the gas-phase dissociation MoOF4 → MoF4 + O by CCSD(T)//ωB97X-D3(BJ) (remark: not checked against measurements; some of this molecule's thresholds have a large triples correction) → bond dissociation energy (BDE) at 0 K 6.01 eV
the gas-phase dissociative ionization e⁻ + Cu(NH2)(acac) → Cu(acac) + NH2⁺ + 2 e⁻, acac: acetylacetonato by PBE0-D3(BJ)//ωB97X-D3(BJ) (remark: not checked against measurements; the double hybrid and the other functionals disagree) → thermochemical reaction threshold ΔE(0 K) 13.57 eV
amorphous Al3O3N with one added Ru atom, defect charge +1, ensemble average over cells by DD-PBE0 on r2SCAN geometries (remark: not checked against measurements; a learned potential made the glass; an electronic state is unsure) → migration barrier over 10 Å from the lowest-energy site 2.55 eV
V_O in a-In-Zn-O (In:Zn = 1:2), structure 3, 156 atoms per cell, EF = EC, μ = ½E(O2) by r2SCAN meta-GGA (remark: a learned potential made the glass; not checked against measurements) → formation plus migration energy for long-range diffusion, from the lowest-energy site, charge state +2 2.60 eV
gas-phase dissociative ionization e⁻ + ReO2(NMe2) → ReO2 + NMe2⁺ + 2 e⁻ by B2GP-PLYP-D3(BJ)//ωB97X-D3(BJ) (remark: not checked against measurements; a ground state's spin is unsure; the ion is taken intact, though it has a lower isomer) → thermochemical reaction threshold ΔE(0 K) 13.54 eV
cubic boron phosphide, aluminum-for-boron substitution (Al(B)), μi = μi(pure element) for every species by r2SCAN with HSE06 band edges (remark: not checked against measurements) → defect formation enthalpy with the Fermi energy at midgap 2.08 eV, lowest-formation-energy charge state at midgap 0.00 e
OH-terminated α-Al2O3(0001) with 15.3 bridging OH nm⁻², band of the bend of CH bonded to two C (mixed with the bend of OH bonded to two Al and Hf; the 5th highest in wavenumber of 7 such; one mode per cell) at the reacting site after the step O-H* + Hf(MeCp)2Me(OMe) → O-Hf(MeCp)2(OMe)* + CH4, cell area 1.4 nm² by rev-vdW-DF2 (remark: such values missed their lab check in r2SCAN+rVV10; the product may have lower forms) → ω_harm 859 cm^-1
HfCoP in Pnma, r2SCAN structure, axes b < a < c by HSE06 + Boltzmann transport with a constant mean free path (remark: the same calculation in r2SCAN missed its lab check; its Fermi surface is small, so slight doping could change this greatly) → weak-field ordinary Hall coefficient at 295 K with the magnetic field along the a axis -316 ×10⁻¹⁰ m³/C, ordinary RH at 295 K (H ∥ b, low-field limit, negative if electron-like) 27.7 ×10⁻¹⁰ m³/C, 295 K low-field ordinary Hall coefficient (B along c, electrons negative, holes positive) 176 ×10⁻¹⁰ m³/C, ordinary ⟨RH⟩ (295 K, B → 0, orientation average) -37.6 ×10⁻¹⁰ m³/C